rubidium thallium bismuth sulfide (RbTlBi₂S₄) in P2/m
functional: r²SCAN
E_form: -0.70 eV per atom

Li2PdPt in I4/mmm
functional: r²SCAN+rVV10
E_form: -0.41 eV per atom

zinc titanium tin oxide (ZnTi₂SnO₆) in P3̄
functional: r²SCAN
E_form: -2.60 eV per atom

NbSBr₂ in C2
functional: r²SCAN+D4
E_form: -1.00 eV per atom

ytterbium indium phosphide (Yb₃InP) in P4/mmm
functional: r²SCAN
E_form: -0.91 eV per atom

HoHg intermetallic in Pm3̄m
functional: r²SCAN
E_form: -0.59 eV per atom

CsGa₂SbSe₂ in P4̄m2
functional: r²SCAN+rVV10
E_form: -0.75 eV per atom

cesium tantalum telluride (CsTaTe₃) in C222₁
functional: r²SCAN+rVV10
E_form: -0.76 eV per atom

Na₂MgIn₄ intermetallic in R3̄m
functional: r²SCAN
E_form: -0.11 eV per atom

terbium palladium platinum silicide (TbPd₂PtSi) in P4mm
functional: r²SCAN
E_form: -1.03 eV per atom

BaPt₂ intermetallic in P6/mmm
functional: r²SCAN
E_form: -0.85 eV per atom

strontium gold silicide (Sr₂AuSi₃) in Fmmm
functional: r²SCAN
E_form: -0.69 eV per atom

PrPdIn₅ intermetallic in P4/mmm
functional: r²SCAN+rVV10
E_form: -0.56 eV per atom

cesium lithium oxide (CsLiO) in Pnma
functional: r²SCAN
E_form: -1.50 eV per atom

Bi₂Sb₂Se₃ in R3̄m
functional: r²SCAN
E_form: -0.30 eV per atom

Si(CN₂)₂ in P4̄
functional: r²SCAN+rVV10
E_form: -0.21 eV per atom

TlLuSi2O7 in C2
functional: r²SCAN
E_form: -2.73 eV per atom

CaMgIn2 in Fm-3m
functional: GGA-PBEsol
E_form: -0.34 eV per atom

potassium aluminum fluoride (KAlF₄) in P4/mbm
functional: r²SCAN+rVV10
E_form: -3.69 eV per atom

Mg3AuAl2 in Pmma
functional: GGA-PBEsol
E_form: -0.19 eV per atom

PrPd₂Sn intermetallic in Fm3̄m
functional: r²SCAN
E_form: -0.78 eV per atom

titanium tantalum antimonide (Ti₃Ta₂Sb) in P3̄m1
functional: r²SCAN
E_form: -0.19 eV per atom

Pt₁₂ZnGa₃ intermetallic in Im3̄m
functional: GGA-PBEsol
E_form: -0.42 eV per atom

barium tantalum niobium oxide (BaTaNbO₆) in P3̄
functional: GGA-PBEsol
E_form: -2.99 eV per atom